DFT results

compound  space group  case  theory  remark  result
C20H14N2  P-1, #2  -  rVV10  doubtful: the cell isn't fully relaxed  hole effective mass (harmonic mean over directions) 2.960 m_0
orthorhombic Ta3N5  -  ε_[001] = +1.5%, uniaxial  PBEsol  -  hole effective mass (harmonic mean over directions) 0.522 m_0; total energy per atom referenced to zero strain 2.720 meV per atom; longitudinal stress in uniaxial tension (+) or compression (−) 4.724 GPa
C18H8B2N4O4  P-1  -  optB86b-vdW  doubtful  hole effective mass (harmonic mean over directions) 1.128 m_0
InAlBP3  Imm2, #44  -  PBEsol  -  hole effective mass (harmonic mean over directions) 0.234 m_0